DFT results

- Y₂Be₂MnSi₂O₁₀ (P2₁/c), (001) slab: r²SCAN+U ionization potential 4.59 eV
- Sr₅Ta₄O₁₅ (P3̄m1): DFT-r2SCAN optical dielectric constant calculated with r2SCAN 4.22
- Cs₇Zn₁₂GaSe₁₆ (P1): r²SCAN+rVV10 volume 27.8 Å^3/atom
- 4H-InN: DFT-r2SCAN density 6.86 g cm⁻³, signed distance to the hull of all other phases (positive above) 7 meV/atom, E_coh per atom 3.69 eV per atom [experimental value: InN (wurtzite, P63mc): density = 6.78 g/cm³, cohesive energy = 175 kcal/mol, or 3.79 eV per atom]
- Ba₁₀La₂Cu₃O₆N₆ (Immm): DFT-r2SCAN volume 20.6 Å^3/atom
- Hf5Ta2C6O2 (R-3m): DFT-r2SCAN B_0 141 GPa
- VCoPo (F4̄3m): DFT-r2SCAN density 9.26 g cm⁻³, signed distance to the hull of all other phases (positive above) 462 meV/atom, E_coh per atom 3.60 eV per atom, DOS(E_F) 0.87 per eV per atom
- Nb3AsS3 (P63/m): DFT-r2SCAN E_form -1.13 eV per atom
- Cu₂₄Al₇Sn (Pm3̄m), (110) slab: DFT-r2SCAN specific surface energy 1.65 J/m^2
- MnHfO₃ (R3c), neutral oxygen vacancy (V_O), O-rich chemical potentials: r²SCAN+U energy of formation 6.65 eV
- CaAlRhO4 (Pnma), (110) surface: DFT-r2SCAN specific surface energy 1.60 J/m^2
- CaP₂O₆N₂H₆ (P2₁/c): r²SCAN+rVV10 calculated E_g 6.18 eV